## C10H7N3 [P-1], +2.4% biaxial strain in the (010) plane, other dimensions held
PET-MAD-S 1.6+D3(BJ) (machine-learned potential) results
total energy per atom referenced to zero strain: 0.921 meV/atom
average in-plane stress (tensile positive): 0.542 GPa

## C₄Mo₂NbSi [#156], 40% unlike-species pairs, P3m1 ordering
HSE06 results
electronic density of states near the Fermi level (within about 0.4 eV): 0.403 states/eV per atom

## beryllium selenide [#194]
GFN1-xTB (tight binding) results
cell volume per atom: 15.1 Å^3/atom

## C₃TaTi₃ [#63]
GFN1-xTB (tight binding) results
remark: without LO-TO splitting
top zone-centre optical mode: 653 cm-1